First-principles data

Formula  Space group  Case  Functional  Remark  Result
NbCuSn (010) surface  Pnma  3.9 Å film  DFT-PBEsol  -  γ_surf 1.58 J m-2
Ti12Zn3Sn  Im-3m  -  MACE-MPA-0 (machine-learned potential)  -  polycrystalline shear modulus in the Voigt-Reuss-Hill approximation 35.30 GPa; VRH Young's modulus 94.61 GPa; maximum zone-centre phonon frequency ω_max of the modelled cell 189.1 cm^-1; Ti3Sn–Ti3Zn mixing energy (Pm-3m endmembers as reference) 8.542 meV atom⁻¹; Voigt-Reuss-Hill Poisson ratio ν_VRH 0.340
Hf3Ti2W3C4  P3m1  neutral Hf vacancy (site 2 of 3), 48-atom cell  DFT-PBEsol  -  density of electronic states g(E) within roughly 0.4 eV on either side of the Fermi level 0.777 states/eV per atom
IrRh (110) surface  Pmmn  8.8 Å film  DFT (LDA)  doubtful: it includes the strain energy of another functional's geometry  γ_surf 2.76 J m-2
MnCo3Al2  P4/mmm  -  DFT-r2SCAN  -  density of electronic states g(E) within roughly 0.4 eV on either side of the Fermi level 0.562 states/eV per atom; spin polarization around the Fermi energy 27.26 %; largest local spin magnetic moment μ_spin 3.167 Bohr magnetons
ordered In0.5Ga0.5S0.25Se0.75  Pm  -  mTASK  -  mh* (harmonic average over directions) 0.499 mₑ
LaY4Bi4Sb  Immm  -  MACE-MPA-0 (machine-learned potential)  -  polycrystalline shear modulus in the Voigt-Reuss-Hill approximation 29.92 GPa; VRH Young's modulus 75.15 GPa; maximum zone-centre phonon frequency ω_max of the modelled cell 149.3 cm^-1; La5Bi4Sb–Y5Bi4Sb mixing energy (Immm endmembers as reference) 7.664 meV atom⁻¹; Voigt-Reuss-Hill Poisson ratio ν_VRH 0.256; polycrystalline longitudinal elastic wave velocity vl 3.510 km s⁻¹
Y5SnS4  I4/m  (110) surface, 12.5 Å film  HSE12s  -  calculated VBM–CBM gap 0.00 eV
Au3CuSn4  P-3m1  neutral gold vacancy (site 3 of 4), 48-atom cell  DFT-PBEsol  -  density of electronic states g(E) within roughly 0.4 eV on either side of the Fermi level 0.361 states/eV per atom
MgPd2Ga  Fm-3m  In substituting for Mg, 1 in 8  DFT-r2SCAN  -  a 6.223 Å; mean distance between the dopant and its 8 nearest neighbours 2.722 Å; atomic volume change ΔΩ/Ω0 1.162 %
Zr3Zn4In2 (010) surface  C2/m  4.4 Å film  DFT-PBEsol  -  γ_surf 1.41 J m-2
AuSn2Sb (10-10) surface  R-3m  6.1 Å film  DFT-PBEsol  -  γ_surf 0.54 J m-2
SrZrN2  R-3m  neutral strontium vacancy, 52-atom cell, from the pure elements  DFT-r2SCAN  doubtful  formation enthalpy 4.33 eV
Fr5HF4  I4/m  neutral francium vacancy (next to 4 F and 2 H), 30-atom cell  DFT-r2SCAN  -  M_tot per cell 1 Bohr magnetons; largest local spin magnetic moment μ_spin 0.352 Bohr magnetons
Zr6Ru5Pd (001) surface  Immm  6.9 Å film  PBEsol+DMFT  -  calculated VBM–CBM gap 0.00 eV
ordered Hf0.75Zr0.25S1.25Te0.75  Pm  neutral hafnium vacancy (4-fold site), 24-atom cell  HSE06+D3(BJ)  -  calculated largest gap near EF 0.410 eV; calculated occupied-unoccupied gap 0.410 eV; M_tot per cell 0.000 Bohr magnetons; largest local spin magnetic moment μ_spin 0.000 Bohr magnetons
WSi  P4/nmm  -  rev-vdW-DF2  doubtful: it includes the strain energy of another functional's geometry  enthalpy of formation -0.21 eV atom⁻¹
Ti2CoCu3Al2  Pm  mercury at the aluminum position (5-fold site), 1 in 8  rev-vdW-DF2  doubtful: it includes the strain energy of another functional's geometry  substitutional energy 1.24 eV
Ti3WNi2 (110) surface  P4/mmm  6.6 Å film  DFT-HSE06  -  calculated VBM–CBM gap 0.00 eV
SrAuCuSi2 (100) surface  I-4m2  4.2 Å film  r2SCAN+SOC  -  work function φ 3.44 eV
2H-CuAlO2  P63/mmc  (10-10) surface, 4.9 Å film  PBEsol+U  doubtful: it includes the strain energy of another functional's geometry  γ_surf 1.23 J m-2
ordered Mg0.2Cd0.8O (100) surface  I-4  7.8 Å film  DFT-PBEsol  -  valence band maximum below the vacuum level 5.62 eV
Li2Pb2S3  C2/m  -  DFT-r2SCAN  -  mh* (harmonic average over directions) 0.662 mₑ; polycrystalline shear modulus in the Voigt-Reuss-Hill approximation 19.26 GPa; VRH Young's modulus 47.33 GPa; Voigt-Reuss-Hill Poisson ratio ν_VRH 0.229; polycrystalline longitudinal elastic wave velocity vl 3.185 km s⁻¹; transverse wave speed cT in a polycrystalline solid 1.889 km s⁻¹
sphalerite ZnTe  -  palladium at the zinc position, 1 in 16  DFT-r2SCAN  -  a 6.108 Å; mean distance between the dopant and its 4 nearest neighbours 2.639 Å; atomic volume change ΔΩ/Ω0 -0.299 %
Mn2CoGa  F-43m  Cr substituting for Ga, 1 in 8  DFT-PBEsol  doubtful  substitutional energy 0.98 eV
AcLaS4 (010) surface  Cm  12.9 Å film  HISS+SOC  -  calculated VBM–CBM gap 3.21 eV
LaY3Po4  Pm-3m  -  DFT-PBEsol  -  V/N 31.8 Å³ per atom
SnPt4Se10  P-3m1  neutral selenium on the platinum site (site 2 of 2), 45-atom cell, from the pure elements  MACE-MPA-0 (machine-learned potential)  doubtful: it includes the strain energy of another functional's geometry  formation enthalpy 1.89 eV
TaNb2VN4  Pmm2  lead at the tantalum position, 1 in 4  vdW-DF-cx  doubtful: it includes the strain energy of another functional's geometry  substitutional energy 8.06 eV
zinc-blende InP  F-43m  neutral P vacancy, 32-atom cell  DFT-PBEsol  doubtful  M_tot per cell 0.309 Bohr magnetons; largest local spin magnetic moment μ_spin 0.012 Bohr magnetons
CsRbSn2Bi2  Cm  -  PET-OMat-S+D3(BJ) (machine-learned potential)  -  polycrystalline shear modulus in the Voigt-Reuss-Hill approximation 9.17 GPa; VRH Young's modulus 24.03 GPa; maximum zone-centre phonon frequency ω_max of the modelled cell 143.0 cm^-1; CsSnBi–RbSnBi mixing energy (P63mc endmembers as reference) 0.563 meV atom⁻¹; Voigt-Reuss-Hill Poisson ratio ν_VRH 0.310; polycrystalline longitudinal elastic wave velocity vl 2.401 km s⁻¹
Ag4Cu3  I4mm  -  EAM (force field)  doubtful: it relaxed to a cell whose proportions differ from the given one's by over 8%  V/N 14.8 Å³ per atom